DFT results

* Pca2_1 Hf₀.₅Zr₀.₅O₂ (011) slab in vacuum (8 cation layers), c-axis polarization, Hf and Zr occupying alternate planes, 1×2 lateral cell, adsorbed OH⁻ on the positive face and H⁺ on the negative face, each at a coverage of 1 per 75 Å²: r2SCAN+rVV10 (remark: not checked against measurements) average bond length of 2-fold coordinated O at the negative polar surface 2.01 angstrom, mean atoms-in-molecules (AIM) charge per O atom bonded to 2 cations at the negative (P−) polar face -1.28 e, average bond length of 3-fold coordinated O at the negative polar surface 2.11 angstrom, mean atoms-in-molecules (AIM) charge per O atom bonded to 3 cations at the negative (P−) polar face -1.30 e, mean bond distance to the cation for 1-coordinate OH on the negatively polarised face 1.95 angstrom, average Bader charge of OH coordinated to 1 cation on the negatively polarized surface -0.64 e
* Pca2_1 HfO₂ (010) slab in vacuum (6 cation layers), polar axis along c, in-plane lattice parameters relaxed, areas refer to the as-cut cell, clean surfaces: r2SCAN+rVV10 (remark: not checked against measurements) average surface M–O_2c bond length 1.98 angstrom, average Bader charge of surface O_2c -1.23 e, average surface M–O_4c bond length 2.21 angstrom, average Bader charge of surface O_4c -1.37 e